* Hf₂ZrIrAu₂Al₃ (space group Amm2): DFT (r2SCAN) imaginary dielectric function ε_2 (interband only) at 0.5 eV 34, imaginary dielectric function ε_2 (interband only) at 0.75 eV 37, imaginary dielectric function ε_2 (interband only) at 1 eV 29, imaginary dielectric function ε_2 (interband only) at 1.25 eV 24, imaginary dielectric function ε_2 (interband only) at 1.5 eV 28, imaginary dielectric function ε_2 (interband only) at 2 eV 18
* Sr₂Al₂Si₃ (space group C2/m): DFT (r2SCAN) imaginary dielectric function ε_2 (interband only) at 0.5 eV 14, imaginary dielectric function ε_2 (interband only) at 0.75 eV 7.6, imaginary dielectric function ε_2 (interband only) at 1 eV 6.2, imaginary dielectric function ε_2 (interband only) at 1.25 eV 6.7, imaginary dielectric function ε_2 (interband only) at 1.5 eV 8.8, imaginary dielectric function ε_2 (interband only) at 2 eV 13
* Zr₂V₂C₃ (space group C2/m): DFT (r2SCAN) imaginary dielectric function ε_2 (interband only) at 0.5 eV 50, imaginary dielectric function ε_2 (interband only) at 0.75 eV 40, imaginary dielectric function ε_2 (interband only) at 1 eV 29, imaginary dielectric function ε_2 (interband only) at 1.25 eV 24, imaginary dielectric function ε_2 (interband only) at 1.5 eV 22, imaginary dielectric function ε_2 (interband only) at 2 eV 18
* Nb₆VSn (space group Cmmm): DFT (r2SCAN) imaginary dielectric function ε_2 (interband only) at 0.5 eV 111, imaginary dielectric function ε_2 (interband only) at 0.75 eV 71, imaginary dielectric function ε_2 (interband only) at 1 eV 53, imaginary dielectric function ε_2 (interband only) at 1.25 eV 49, imaginary dielectric function ε_2 (interband only) at 1.5 eV 36, imaginary dielectric function ε_2 (interband only) at 2 eV 27
* Ca₄PtAg₂ (space group R3̄m): DFT (r2SCAN) imaginary dielectric function ε_2 (interband only) at 3 eV 6.1, imaginary dielectric function ε_2 (interband only) at 5 eV 3.5
* Mg₆RhPd₅ (space group Cmmm): DFT (r2SCAN) imaginary dielectric function ε_2 (interband only) at 0.5 eV 75, imaginary dielectric function ε_2 (interband only) at 0.75 eV 33, imaginary dielectric function ε_2 (interband only) at 1 eV 21, imaginary dielectric function ε_2 (interband only) at 1.25 eV 17, imaginary dielectric function ε_2 (interband only) at 1.5 eV 15, imaginary dielectric function ε_2 (interband only) at 2 eV 13
* Cu4Au2Al (space group I4/mmm): DFT (r2SCAN) imaginary dielectric function ε_2 (interband only) at 0.5 eV 79, imaginary dielectric function ε_2 (interband only) at 0.75 eV 58, imaginary dielectric function ε_2 (interband only) at 1 eV 44, imaginary dielectric function ε_2 (interband only) at 1.25 eV 25, imaginary dielectric function ε_2 (interband only) at 1.5 eV 14, imaginary dielectric function ε_2 (interband only) at 2 eV 9.2
* Sc₂AuAl (space group P4/mmm): DFT (r2SCAN) imaginary dielectric function ε_2 (interband only) at 0.5 eV 63, imaginary dielectric function ε_2 (interband only) at 0.75 eV 34, imaginary dielectric function ε_2 (interband only) at 1 eV 28, imaginary dielectric function ε_2 (interband only) at 1.25 eV 20, imaginary dielectric function ε_2 (interband only) at 1.5 eV 17, imaginary dielectric function ε_2 (interband only) at 2 eV 14
* Zr3CTe3 (space group P21/m): DFT (r2SCAN) imaginary dielectric function ε_2 (interband only) at 0.5 eV 24, imaginary dielectric function ε_2 (interband only) at 0.75 eV 15, imaginary dielectric function ε_2 (interband only) at 1 eV 13, imaginary dielectric function ε_2 (interband only) at 1.25 eV 14, imaginary dielectric function ε_2 (interband only) at 1.5 eV 14, imaginary dielectric function ε_2 (interband only) at 2 eV 12
* BaLaAu2 (space group Pmn21): DFT (r2SCAN) imaginary dielectric function ε_2 (interband only) at 3 eV 7.2, imaginary dielectric function ε_2 (interband only) at 5 eV 6.2
* Sn₄SbTe₂S (space group P2/m): r2SCAN+rVV10 imaginary dielectric function ε_2 (interband only) at 0.5 eV 22, imaginary dielectric function ε_2 (interband only) at 0.75 eV 13, imaginary dielectric function ε_2 (interband only) at 1 eV 22, imaginary dielectric function ε_2 (interband only) at 1.25 eV 47, imaginary dielectric function ε_2 (interband only) at 1.5 eV 56, imaginary dielectric function ε_2 (interband only) at 2 eV 42
* SrTaRh₂ (space group P4/mmm): DFT (r2SCAN) imaginary dielectric function ε_2 (interband only) at 0.5 eV 28, imaginary dielectric function ε_2 (interband only) at 0.75 eV 40, imaginary dielectric function ε_2 (interband only) at 1 eV 35, imaginary dielectric function ε_2 (interband only) at 1.25 eV 23, imaginary dielectric function ε_2 (interband only) at 1.5 eV 18, imaginary dielectric function ε_2 (interband only) at 2 eV 16
* Y3Pt2Sn4 (space group C2/m): DFT (r2SCAN) imaginary dielectric function ε_2 (interband only) at 3 eV 13, imaginary dielectric function ε_2 (interband only) at 5 eV 8.3
* Y₃Cu₂Ga₄ (space group C2/m): DFT (r2SCAN) imaginary dielectric function ε_2 (interband only) at 0.5 eV 56, imaginary dielectric function ε_2 (interband only) at 0.75 eV 30, imaginary dielectric function ε_2 (interband only) at 1 eV 35, imaginary dielectric function ε_2 (interband only) at 1.25 eV 25, imaginary dielectric function ε_2 (interband only) at 1.5 eV 24, imaginary dielectric function ε_2 (interband only) at 2 eV 13
* ZrBi2 (space group I4/mcm): r2SCAN+rVV10 imaginary dielectric function ε_2 (interband only) at 0.5 eV 33, imaginary dielectric function ε_2 (interband only) at 0.75 eV 40, imaginary dielectric function ε_2 (interband only) at 1 eV 31, imaginary dielectric function ε_2 (interband only) at 1.25 eV 33, imaginary dielectric function ε_2 (interband only) at 1.5 eV 31, imaginary dielectric function ε_2 (interband only) at 2 eV 33
* CuAu₅Si (space group P4/mmm): DFT (r2SCAN) imaginary dielectric function ε_2 (interband only) at 0.5 eV 84, imaginary dielectric function ε_2 (interband only) at 0.75 eV 37, imaginary dielectric function ε_2 (interband only) at 1 eV 23, imaginary dielectric function ε_2 (interband only) at 1.25 eV 20, imaginary dielectric function ε_2 (interband only) at 1.5 eV 13, imaginary dielectric function ε_2 (interband only) at 2 eV 8.0